Calculations on La_C in 3C-SiC (with the pure elements as reservoirs) with rev-vdW-DF2 with HSE06 band edges (remark: not converged with the cell's size; an unsure finite-size correction; not checked against measurements) yield a formation energy for EF in the middle of the band gap of 9.96 eV and a stable charge state q at midgap EF of 2 e.
With rev-vdW-DF2 with HSE06 band edges, we obtain for Al_Hf in HfO₂ (P4₂/nmc, no. 137) (with the pure elements as reservoirs) (remark: not checked against measurements) a formation energy for EF in the middle of the band gap of 2.39 eV and a stable charge state q at midgap EF of -1 e.
With r2SCAN with HSE06 band edges, we obtain for interstitial Mn in rutile TiO2 (P42/mnm) (with the pure elements as reservoirs) (remark: a lower state may be missing; not checked against measurements) a formation energy for EF in the middle of the band gap of -3.50 eV and a stable charge state q at midgap EF of 4 e.
Calculations on C_Zr in HfZrO₄ (P1̄, no. 2) (an ordered alloy, with the pure elements as reservoirs) with rev-vdW-DF2 with HSE06 band edges (remark: not checked against measurements) yield a formation energy for EF in the middle of the band gap of 8.83 eV and a stable charge state q at midgap EF of 0.00 e.
With rev-vdW-DF2 with HSE06 band edges, we obtain for C_Ba in rhombohedral BaTiO₃ (with the pure elements as reservoirs) (remark: not checked against measurements) a formation energy for EF in the middle of the band gap of 6.40 eV and a stable charge state q at midgap EF of 2 e.
With rev-vdW-DF2 with HSE06 band edges, we obtain for Pdᵢ in tetragonal ZrO₂ (with the pure elements as reservoirs) (remark: a lower state may be missing; not checked against measurements) a formation energy for EF in the middle of the band gap of 4.97 eV and a stable charge state q at midgap EF of 2 e.